First-principles data

[r2SCAN+SOC] HfTa2Nb2C5 [P-1, #2], C2/m atomic arrangement: density of states within about 0.4 eV of the Fermi level = 0.301 states/eV per atom
[rev-vdW-DF2] 2H-PbI2 [P-3m1], +3% biaxial strain in the (0001) plane: energy relative to the unstrained cell = 5.707 meV/atom, mean in-plane stress, positive in tension = 0.702 GPa
[PBE+D3] zinc blende CuI, under 8 GPa pressure: computed smallest direct gap = 2.117 eV [measured: CuI (F-43m) at ambient pressure: band gap 3.1 eV (approximate value)]
[DFT-PBEsol] K2Hf2O5 [Pnna, #52], -0.75% (001) biaxial strain: lattice constant a = 5.738 Å, lattice constant b = 10.56 Å, lattice constant c = 8.722 Å, density = 6.473 g/cm³, mean distance to the nearest neighbour = 2.138 Å, shortest distance from K to its first shell of neighbours = 2.522 Å